formula  space group  case  theory  compression modulus [GPa]
KRbNaHoF6  P4_2/mmc, no. 131  -  SevenNet-l3i5 (machine-learned potential)  33
Mg5RhAg  P4/mmm, no. 123  -  HSE06  57
BiSb3P4Se4  P1, no. 1  on the lattice of BiSb3P4S4  rVV10  28
SrScPt2Ga2  P-3m1, no. 164  -  PBEsol  86
KTlHg2Sb2  P-3m1, no. 164  -  PBEsol  25
NbW4  I4/m, no. 87  -  PET-OMat-S (machine-learned potential)  268
Nb2Al  I4/mmm, no. 139  -  HSE06  151
Ni3Mn3Ga2  Pmmm, no. 47  on the lattice of Ni3Zn3Ga2  MACE-MPA-0 (machine-learned potential)  114
C8H7BrS2  P-1  -  rVV10  13
Sr3GeS  Pm-3m  -  MACE-MPA-0 (machine-learned potential)  22
MgHfZn  P4/nmm  -  PBEsol  71
TaNbPd4  Cmmm, no. 65  -  MACE-MPA-0 (machine-learned potential)  208